Computed values

AlB3N4 (Cm) was studied in hybrid DFT (HSE06), where its calculated Eg (direct) equals 4.424 eV.
ScTaO4 (I-4m2) was studied in DFT-PBEsol, where its calculated Eg (direct) equals 2.962 eV.